Computed values

According to transition-state theory on r2SCAN+rVV10 (no better than guessing on published processes), the initial uptake of isopropoxodimethylaluminium after the inhibitor aniline (100 Pa; a layer with a one-molecule gap in each cell wherever it stays) on bare W(110) versus amorphous SiO2 with 4.1 OH per nm² (precursor at 10 Pa) (remark: this method missed its lab check on sticking probabilities; first steps on ideal surfaces, not a film's selectivity; one patch of a glass that a learned potential made; the reference surface relaxed to a lower form; the slab has a lower form; this approach missed its lab check on selectivity; uptake on SiO2 may be too high; uptake on W(110) may be too high) has a lg of the substrate-to-substrate uptake rate ratio, W(110) divided by SiO2, T = 150 °C of 0.0, a lg of the substrate-to-substrate uptake rate ratio, W(110) divided by SiO2, T = 250 °C of 0.0 and a lg of the substrate-to-substrate uptake rate ratio, W(110) divided by SiO2, T = 350 °C of 0.0.